Calculated properties

When Pd$_{7}$Cd (space group Fm$\bar{3}$m) ((110)-plane biaxial strain: +2.4%) is calculated with HISS, the theoretical electronic band gap is 0.00 eV.

We ran PBEsol+D3 on GaAs$_{5}$Se$_{6}$Te$_{3}$ (space group P3m1) (remark: doubtful: the gap is so narrow that the bands may be crossed or inverted) and found that its theoretical electronic band gap is 0.12 eV.

When AgCu$_{4}$In$_{3}$ (space group P3m1) is calculated with PBEsol, the theoretical electronic band gap is 0.00 eV.

We ran AM05 on ordered Ir$_{2}$Si$_{0.5}$Ge$_{0.5}$ (space group Pmn2$_{1}$) and found that its theoretical electronic band gap is 0.00 eV.